Computed values

According to self-consistent HSE06 on r2SCAN+rVV10 geometries, the short-circuited WN/wz-Al0.67Sc0.33N/WN heterostructure (W-terminated electrodes, all layers (0001)-oriented) (t = 8 cation layers, ordered zigzag chains of minority cations, WN (NiAs type) strained to film, monodomain, abrupt interfaces) (remark: not checked against measurements; a hybrid is unreliable in the metal) has an out-of-plane internal field E_int in the film (positive if parallel to the polarization) of 5.7 MV/cm.

At the PBEsol on r2SCAN+rVV10 geometries level, a ferroelectric Pca2_1 Hf0.5Zr0.5O2(111) film sandwiched between Ru(0001) electrodes under short-circuit conditions (6 cation planes thick, ordered alloy, hcp Ru strained to fit the film, abrupt single-domain model, polarization counted from cubic fluorite, with 1 O removed for each outermost cation at its top interface, polarized away from the top interface) (remark: not checked against measurements) shows an out-of-plane internal field E_int in the film (positive if parallel to the polarization) of 2.5 MV/cm.

At the PBEsol on r2SCAN+rVV10 geometries level, a ferroelectric Pca2_1 ZrO2(001) film sandwiched between Ti(0001) electrodes under short-circuit conditions (thickness 8 cation layers, hcp-Ti strained to the film's in-plane lattice, single domain, abrupt interfaces, cubic fluorite as the polarization reference) (remark: not checked against measurements; the film became distorted at an interface) shows an out-of-plane internal field E_int in the film (positive if parallel to the polarization) of -0.3 MV/cm.

According to LDA on r2SCAN+rVV10 geometries, the TiN/Al0.67Sc0.33N/TiN stack in short circuit ((0001)-oriented wurtzite film, Ti-terminated (111) electrodes) (8 cation planes thick, ordered alloy with zigzag chains of the rarer cation, rock-salt TiN strained to fit the film, abrupt single-domain model, with 1/3 N removed for each outermost cation at its top interface, polarized away from the top interface) (remark: not checked against measurements; the electrode is strained by up to 5.6%; a band edge may be pinned at the Fermi level) has an out-of-plane internal field E_int in the film (positive if parallel to the polarization) of 7.1 MV/cm.

At the RPBE on r2SCAN+rVV10 geometries level, an MFM capacitor of tetragonal (P4mm) PbTiO3 (001) with its TiN(001) top and bottom electrodes shorted (17 cation planes thick, ending in PbO, rock-salt TiN strained to fit the film, abrupt single-domain model) (remark: not checked against measurements; the electrode is strained by up to 8.1%; carriers spilled into the film in r2SCAN+rVV10, so barriers and fields reflect a pinned band edge, not the interface) shows an out-of-plane internal field E_int in the film (positive if parallel to the polarization) of 0.2 MV/cm.

According to LDA on r2SCAN+rVV10 geometries, a P4mm BaTiO3(001) slab between two SrO-terminated SrRuO3(001) electrodes held at the same potential (tFE = 25 cation layers, TiO2-terminated, cubic perovskite SrRuO3 strained to the FE lattice, sharp interfaces, single domain) (remark: not checked against measurements; a band edge is near the Fermi level in r2SCAN+rVV10, so carriers may spill into the film) has an out-of-plane internal field E_int in the film (positive if parallel to the polarization) of -1.7 MV/cm.

According to r2SCAN+rVV10, a shorted capacitor of wurtzite Al0.67Sc0.33N (0001) on Pt(111) and under Ti-ended TiN(111) (8 cation planes thick, ordered alloy with zigzag chains of the rarer cation, fcc Pt and rock-salt TiN strained to fit the film, abrupt single-domain model, polarized away from the top interface) (remark: not checked against measurements; the top electrode is strained by up to 5.6%) has an out-of-plane internal field E_int in the film (positive if parallel to the polarization) of 8.8 MV/cm.

According to RPBE on r2SCAN+rVV10 geometries, a ferroelectric Pca2_1 Hf0.5Zr0.5O2(001) film sandwiched between Mo(110) electrodes under short-circuit conditions (bcc molybdenum constrained to the film's in-plane cell, ordered alloy 8 cationic layers thick, one domain, sharp interfaces, 1/2 surplus nitrogen per outer-layer cation on the top-electrode side, polarization defined against cubic fluorite and pointing away from that side) (remark: not checked against measurements) has an out-of-plane internal field E_int in the film (positive if parallel to the polarization) of 0.1 MV/cm.

According to TASK on r2SCAN+rVV10 geometries, a ferroelectric Pca2_1 Hf0.5Zr0.5O2(001) film sandwiched between W(110) electrodes under short-circuit conditions (8 cation planes thick, ordered alloy, bcc W strained to fit the film, abrupt single-domain model, polarization counted from cubic fluorite, with Ti in place of all the outermost cations at its top interface, polarized away from the top interface) (remark: not checked against measurements) has an out-of-plane internal field E_int in the film (positive if parallel to the polarization) of 0.8 MV/cm.

According to PBEsol on r2SCAN+rVV10 geometries, the NbN/AlN/NbN stack in short circuit ((0001)-oriented wurtzite film, Nb-terminated (111) electrodes) (thickness 8 cation planes, B1-NbN strained in plane to the ferroelectric, atomically sharp interfaces, monodomain) (remark: not checked against measurements; an electrode reconstructed) has an out-of-plane internal field E_int in the film (positive if parallel to the polarization) of -2.8 MV/cm.

At the TASK on r2SCAN+rVV10 geometries level, an MFM capacitor at 0 V (ferroelectric: tetragonal P4mm PbTiO3 (001), both electrodes: Pt (001)) (25 cation planes thick, ending in TiO2, fcc Pt strained to fit the film, abrupt single-domain model) (remark: not checked against measurements) shows an out-of-plane internal field E_int in the film (positive if parallel to the polarization) of -1.0 MV/cm.

According to LDA on r2SCAN+rVV10 geometries, the TiN/AlN/TiN stack in short circuit ((0001)-oriented wurtzite film, Ti-terminated (111) electrodes) (thickness 12 cation planes, B1-TiN strained in plane to the ferroelectric, atomically sharp interfaces, monodomain) (remark: not checked against measurements; sensitive to spin) has an out-of-plane internal field E_int in the film (positive if parallel to the polarization) of 0.9 MV/cm.

At the LDA on r2SCAN+rVV10 geometries level, a shorted capacitor of tetragonal (P4mm) BaTiO3 (001) between SrO-ended SrVO3(001) electrodes (17 cation planes thick, ending in TiO2, cubic perovskite SrVO3 strained to fit the film, abrupt single-domain model) (remark: not checked against measurements; sensitive to spin; carriers spilled into the film in r2SCAN+rVV10, so barriers and fields reflect a pinned band edge, not the interface) shows an out-of-plane internal field E_int in the film (positive if parallel to the polarization) of -1.6 MV/cm.

According to PBEsol on r2SCAN+rVV10 geometries, a shorted capacitor of wurtzite AlN (0001) between SrO-ended SrIrO3(001) electrodes (8 cation planes thick, cubic perovskite SrIrO3 strained to fit the film, abrupt single-domain model) (remark: not checked against measurements; an electrode reconstructed; carriers spilled into the film in r2SCAN+rVV10, so barriers and fields reflect a pinned band edge, not the interface) has an out-of-plane internal field E_int in the film (positive if parallel to the polarization) of -16.0 MV/cm.

According to RPBE on r2SCAN+rVV10 geometries, a shorted capacitor of monoclinic (P21/c) Hf0.5Zr0.5O2 (001) between Ti-ended TiN(111) electrodes (8 cation planes thick, ordered alloy, clamped to the polar phase's lattice, twofold axis a along the polar phase's long axis, rock-salt TiN strained to fit the film, abrupt single-domain model) (remark: not checked against measurements) has a magnitude of the normal component of the electric field within the film of 0.2 MV/cm.

At the r2SCAN+rVV10 level, a shorted capacitor of wurtzite ZnO (0001) between N-ended NbN(111) electrodes (8 cation planes thick, rock-salt NbN strained to fit the film, abrupt single-domain model) (remark: not checked against measurements; an electrode reconstructed; sensitive to the k-mesh; carriers spilled into the film in r2SCAN+rVV10, so barriers and fields reflect a pinned band edge, not the interface) shows an out-of-plane internal field E_int in the film (positive if parallel to the polarization) of 3.0 MV/cm.

According to PBEsol on r2SCAN+rVV10 geometries, a ferroelectric Pca2_1 ZrO2(001) film sandwiched between Nb(110) electrodes under short-circuit conditions (8 cation layers thick, bcc Nb strained to match the film, single domain with abrupt interfaces, polarization relative to cubic fluorite) (remark: not checked against measurements) has an out-of-plane internal field E_int in the film (positive if parallel to the polarization) of -1.4 MV/cm.

According to TASK on r2SCAN+rVV10 geometries, a ferroelectric Pca2_1 Hf0.5Zr0.5O2(111) film sandwiched between Ti(0001) electrodes under short-circuit conditions (film thickness 6 cation planes, ordered cation arrangement, misfit strain taken up by hcp Ti, sharp interfaces, no domain walls, P measured from cubic fluorite) (remark: not checked against measurements; the electrode is strained by up to 7.9%; an electrode reconstructed) has an out-of-plane internal field E_int in the film (positive if parallel to the polarization) of 1.2 MV/cm.

At the TASK on r2SCAN+rVV10 geometries level, a polar o-phase (Pca21) HfO2 (001) layer between two grounded Si-terminated CoSi2 (001) contacts (film thickness 8 cation planes, fluorite-structured CoSi2 strained in-plane to match the film, atomically sharp interfaces, single-domain state, P measured from cubic fluorite) (remark: not checked against measurements; the electrode is strained by up to 5.6%) shows an out-of-plane internal field E_int in the film (positive if parallel to the polarization) of -0.4 MV/cm.

At the r2SCAN+rVV10 level, an MFM capacitor of tetragonal (P4mm) KNbO3 (001) with its TiC(001) top and bottom electrodes shorted (17 cation planes thick, ending in NbO2, rock-salt TiC strained to fit the film, abrupt single-domain model) (remark: not checked against measurements; the electrode is strained by up to 8.1%; sensitive to the k-mesh; carriers spilled into the film in r2SCAN+rVV10, so barriers and fields reflect a pinned band edge, not the interface) shows an out-of-plane internal field E_int in the film (positive if parallel to the polarization) of -1.0 MV/cm.

According to TASK on r2SCAN+rVV10 geometries, an MFM capacitor at 0 V (ferroelectric: tetragonal P4mm KNbO3 (001), both electrodes: Pt (001)) (17 cation planes thick, ending in NbO2, fcc Pt strained to fit the film, abrupt single-domain model) (remark: not checked against measurements; sensitive to the k-mesh; carriers spilled into the film in r2SCAN+rVV10, so barriers and fields reflect a pinned band edge, not the interface) has an out-of-plane internal field E_int in the film (positive if parallel to the polarization) of -1.9 MV/cm.

According to RPBE on r2SCAN+rVV10 geometries, a P4mm BaTiO3(001) slab between two NiO2-terminated LaNiO3(001) electrodes held at the same potential (tFE = 17 cation layers, BaO-terminated, cubic perovskite LaNiO3 strained to the FE lattice, sharp interfaces, single domain) (remark: not checked against measurements; sensitive to spin; a band edge is near the Fermi level in r2SCAN+rVV10, so carriers may spill into the film) has an out-of-plane internal field E_int in the film (positive if parallel to the polarization) of -1.8 MV/cm.

According to RPBE on r2SCAN+rVV10 geometries, a Pca21 HfO2(001) capacitor with SrO-terminated SrVO3(001) electrodes under short-circuit boundary conditions (8 cation planes thick, cubic perovskite SrVO3 strained to fit the film, abrupt single-domain model, polarization counted from cubic fluorite) (remark: not checked against measurements; the electrode is strained by up to 7.2%; sensitive to spin) has an out-of-plane internal field E_int in the film (positive if parallel to the polarization) of 3.1 MV/cm.

According to LDA on r2SCAN+rVV10 geometries, an MFM capacitor at 0 V (ferroelectric: tetragonal P4mm PbZr0.5Ti0.5O3 (001), both electrodes: Ag (001)) (17 cation planes thick, ending in (Zr,Ti)O2, ordered alloy, fcc Ag strained to fit the film, abrupt single-domain model) (remark: not checked against measurements; sensitive to the k-mesh; a band edge is near the Fermi level in r2SCAN+rVV10, so carriers may spill into the film) has an out-of-plane internal field E_int in the film (positive if parallel to the polarization) of -4.5 MV/cm.

According to r2SCAN+rVV10, the TaC/Al0.75Sc0.25N/TaC stack in short circuit ((0001)-oriented wurtzite film, C-terminated (111) electrodes) (8-cation-plane alloy slab with ordered zigzag chains of the minor cation, TaC in the NaCl structure epitaxially strained to the slab, atomically abrupt contacts, no domain walls) (remark: not checked against measurements) has an out-of-plane internal field E_int in the film (positive if parallel to the polarization) of 4.3 MV/cm.

According to RPBE on r2SCAN+rVV10 geometries, a shorted capacitor of wurtzite Al0.67Sc0.33N (0001) between Al(111) electrodes (8 cation planes thick, ordered alloy with zigzag chains of the rarer cation, fcc Al strained to fit the film, abrupt single-domain model, with 1/3 H added for each outermost cation at its top interface, polarized toward the top interface) (remark: not checked against measurements; an electrode reconstructed) has an out-of-plane internal field E_int in the film (positive if parallel to the polarization) of 0.3 MV/cm.

At the TASK on r2SCAN+rVV10 geometries level, a CoSi2(001)/t-ZrO2(100)/CoSi2(001) capacitor (P42/nmc film, Si-terminated electrodes) under short-circuit boundary conditions (8 cation planes thick, clamped to the polar phase's lattice, pseudocubic indices, fourfold axis in the plane along the polar phase's long axis, fluorite-type CoSi2 strained to fit the film, abrupt single-domain model) (remark: not checked against measurements; the film's middle turned polar) shows a magnitude of the normal component of the electric field within the film of 0.1 MV/cm.

At the r2SCAN+rVV10 level, a polar o-phase (Pca21) Hf0.5Zr0.5O2 (001) layer between two grounded Si-terminated CoSi2 (001) contacts (8 cation planes thick, ordered alloy, fluorite-type CoSi2 strained to fit the film, abrupt single-domain model, polarization counted from cubic fluorite, with 1 O removed for each outermost cation at its top interface, polarized away from the top interface) (remark: not checked against measurements; the electrode is strained by up to 5.1%) shows an out-of-plane internal field E_int in the film (positive if parallel to the polarization) of 0.0 MV/cm.

At the TASK on r2SCAN+rVV10 geometries level, a P4mm PbTiO3(001) slab between two SrO-terminated SrMoO3(001) electrodes held at the same potential (tFE = 17 cation layers, TiO2-terminated, cubic perovskite SrMoO3 strained to the FE lattice, sharp interfaces, single domain) (remark: not checked against measurements; sensitive to the k-mesh; carriers spilled into the film in r2SCAN+rVV10, so barriers and fields reflect a pinned band edge, not the interface) shows an out-of-plane internal field E_int in the film (positive if parallel to the polarization) of -4.0 MV/cm.

According to r2SCAN+rVV10, the ZrN/Al0.67Sc0.33N/ZrN stack in short circuit ((0001)-oriented wurtzite film, N-terminated (111) electrodes) (8-cation-plane alloy slab with ordered zigzag chains of the minor cation, ZrN in the NaCl structure epitaxially strained to the slab, atomically abrupt contacts, no domain walls) (remark: not checked against measurements; an electrode reconstructed) has an out-of-plane internal field E_int in the film (positive if parallel to the polarization) of -4.6 MV/cm.

According to PBEsol on r2SCAN+rVV10 geometries, an MFM capacitor at 0 V (ferroelectric: tetragonal P4mm BaTiO3 (001), both electrodes: Cr (001)) (17 cation planes thick, ending in BaO, bcc Cr strained to fit the film, abrupt single-domain model, polarity named as it started) (remark: not checked against measurements; the film lost most of its polarization as it relaxed; carriers spilled into the film in r2SCAN+rVV10, so barriers and fields reflect a pinned band edge, not the interface; rough, as the potential in the film isn't linear) has an out-of-plane internal field E_int in the film (positive if parallel to the polarization) of 0.0 MV/cm.

At the r2SCAN+rVV10 level, a Pca21 HfO2(001) capacitor with LaO-terminated LaNiO3(001) electrodes under short-circuit boundary conditions (8 cation planes thick, cubic perovskite LaNiO3 strained to fit the film, abrupt single-domain model, polarization counted from cubic fluorite) (remark: not checked against measurements; the electrode is strained by up to 6.6%; an electrode reconstructed) shows an out-of-plane internal field E_int in the film (positive if parallel to the polarization) of -1.7 MV/cm.